{"compound": "rhombohedral Li8PbO6", "space_group": "R-3", "system": "Li antisite on the Pb site", "method": "DD-RSH-CAM", "transition level above valence band (-2/-3) [eV]": 3.35, "transition level below conduction band (-2/-3) [eV]": 2.51}
{"compound": "rutile (TiO2)", "system": "substitutional Mg on the Ti site adjacent to substitutional Mg on the Ti site", "method": "HSE", "remark": "sensitive to the host's soft mode; the host may rearrange around Mg_Ti–Mg_Ti(0)", "binding energy (positive if they attract) (Mg_Ti(0) + Mg_Ti(0) → Mg_Ti–Mg_Ti(0)) [eV]": 0.93}
{"compound": "Si0.933Ir0.067C", "space_group": "F-43m", "system": "disordered solid solution", "method": "r²SCAN", "formation energy [eV per atom]": -0.16}
{"compound": "Hg3Te2Br2", "space_group": "I213", "system": "(100) surface, ending in half a plane of Br over half a plane of Hg, half a plane of Br and Hg", "method": "r2SCAN+rVV10", "filled surface states above valence top [eV]": 0.59, "tensile surface stress averaged over directions [N/m]": -0.1}
{"compound": "orthorhombic NdPS", "space_group": "Pnma", "system": "substitutional Br on the S site, 4c site (0.48, 0.25, 0.69), most favorable growth conditions for this defect", "method": "r2SCAN with HSE06 band edges", "formation energy with Fermi level at valence band top (charge +1) [eV]": -0.56, "formation energy with Fermi level at valence band top (charge 0) [eV]": 0.18}
{"compound": "perovskite YGaO3", "space_group": "Pnma", "system": "substitutional Mg on the Ga site, in the growth regime where the defect forms most readily", "method": "r2SCAN with HSE06 band edges", "formation energy with Fermi level at valence band top (charge +1) [eV]": 1.39, "formation energy with Fermi level at valence band top (charge 0) [eV]": 1.53, "formation energy with Fermi level at valence band top (charge -1) [eV]": 2.40}
{"compound": "c-BN", "system": "substitutional Mg on the B site adjacent to substitutional Be on the B site", "method": "HSE", "remark": "shallow levels aren't counted", "highest stable charge [e]": 0, "lowest stable charge [e]": -2}
{"compound": "InSbS3", "space_group": "Pnma", "system": "Eu on Sb's site", "method": "r2SCAN+rVV10 with HSE06 band edges", "zero phonon line (electron capture at charge 0) [eV]": 1.14, "relaxation energy (electron capture at charge 0) [eV]": 0.19, "mean phonon energy (electron capture at charge 0) [meV]": 26, "lower bound on the Huang Rhys factor (electron capture at charge 0)": 7.4, "classical barrier to nonradiative capture (electron capture at charge 0) [eV]": 1.19, "emission peak if radiative (electron capture at charge 0) [eV]": 0.95}
{"compound": "rhombohedral CdAl4Sb4S(01-120) surface", "space_group": "R3m", "system": "half a layer of CdS termination above Al4Sb4", "method": "r2SCAN+rVV10", "mean surface energy [J/m²]": 0.76, "mean tensile surface stress averaged over directions [N/m]": 0.5}
{"compound": "monoclinic Ca3Si2As4(10-1) surface", "space_group": "P21/c", "system": "Si termination above SiAs, from the bulk band edges", "method": "r²SCAN", "electron affinity [eV]": 3.17}
{"compound": "monoclinic LiGaW2O8", "space_group": "P2/c", "system": "H interstitial, in the growth regime where the defect forms most readily", "method": "r2SCAN with HSE06 band edges", "remark": "further charges may be stable", "formation energy with Fermi level at valence band top (charge +1) [eV]": -2.71, "formation energy with Fermi level at valence band top (charge 0) [eV]": 1.06, "formation energy with Fermi level at valence band top (charge -1) [eV]": 6.58}
{"compound": "CuAu-type In0.5Ga0.5As", "system": "substitutional C on the As site adjacent to substitutional C on the As site, atomically ordered alloy", "method": "HSE", "net spin moment (charge +2) [μB]": 0, "net spin moment (charge -2) [μB]": 0}
{"compound": "rhombohedral NaErS2", "space_group": "R-3m", "system": "missing Er atom", "method": "r2SCAN with HSE06 band edges", "remark": "further charges may be stable; 4f levels left out", "transition level above valence band (+3/+1) [eV]": 0.37, "transition level below conduction band (+3/+1) [eV]": 2.88, "transition level above valence band (+1/-2) [eV]": 1.13, "transition level below conduction band (+1/-2) [eV]": 2.13, "transition level above valence band (-2/-3) [eV]": 1.44, "transition level below conduction band (-2/-3) [eV]": 1.81}
{"compound": "orthorhombic V2O5", "space_group": "Cmcm", "method": "r2SCAN+rVV10 with HSE06 band edges", "remark": "only lower bounds", "n type limit below conduction band [eV]": 0.17}
{"compound": "orthorhombic SrPdO3(110) surface", "space_group": "C2221", "system": "Sr termination above O, from the bulk band edges", "method": "r²SCAN", "electron affinity [eV]": 3.82}
{"compound": "orthorhombic Tb2Rh3Sn5(010) surface", "space_group": "Cmc21", "system": "Tb termination above Sn", "method": "r²SCAN", "work function [eV]": 3.41}
{"compound": "SrCu2O4", "space_group": "I41/a", "system": "(001) surface, ending in half a plane of Cu over 2 O, from the bulk band edges", "method": "r²SCAN", "ionization potential [eV]": 5.28}
{"compound": "benitoite-type BaSi4O9", "system": "substitutional C on the O site, lattice site 6k, frac. coords. 0.4 0.26 0.25, growth environment most conducive to this defect", "method": "r2SCAN with HSE06 band edges", "remark": "further charges may be stable", "formation energy with Fermi level in mid gap [eV]": 4.11}
{"compound": "hafnon (HfSiO4)", "system": "missing Hf atom adjacent to a Si antisite on the Hf site", "method": "HSE", "remark": "the host may rearrange around Si_Hf–v_Hf(+3); the host may rearrange around Si_Hf(+2); the host may rearrange around v_Hf(+2)", "binding energy (positive if they attract) (Fermi level at the valence band's top) [eV]": 1.32}
{"compound": "rhombohedral Na3Ag3W2O6F6", "space_group": "R-3", "system": "substitutional S on the F site, in equilibrium with the competing phases the host would decompose into", "method": "r2SCAN with HSE06 band edges", "remark": "further charges may be stable", "formation energy with Fermi level at valence band top (charge 0) [eV]": 6.36, "formation energy with Fermi level at valence band top (charge -1) [eV]": 8.06}
{"compound": "cubic ordered GaAs0.75P0.25", "space_group": "P-43m", "system": "H interstitial, in the growth regime where the defect forms most readily", "method": "r2SCAN with HSE06 band edges", "formation energy with Fermi level in mid gap [eV]": 2.08}
{"compound": "cubic Ba2GaNbO6", "space_group": "Fm-3m", "system": "H interstitial", "method": "r2SCAN with HSE06 band edges", "unpaired electrons (charge +1)": 0.00, "unpaired electrons (charge 0)": 1, "unpaired electrons (charge -1)": 0.00}
{"compound": "gamma-Ge3N4", "system": "N antisite on the Ge site, crystallographic site 8a located at 0.12, 0.12, 0.12", "method": "r2SCAN with HSE06 band edges", "remark": "further charges may be stable", "transition level above valence band (+1/-1) [eV]": 1.97, "transition level below conduction band (+1/-1) [eV]": 1.47}
{"compound": "Nb0.75Mn0.25Rh", "space_group": "P4/mmm", "system": "disordered solid solution", "method": "r²SCAN", "mean nearest neighbour distances (Nb–Nb) [Å]": 2.87, "mean nearest neighbour distances (Nb–Mn) [Å]": 2.90, "mean nearest neighbour distances (Nb–Rh) [Å]": 2.77, "mean nearest neighbour distances (Mn–Mn) [Å]": 2.91, "mean nearest neighbour distances (Mn–Rh) [Å]": 2.71}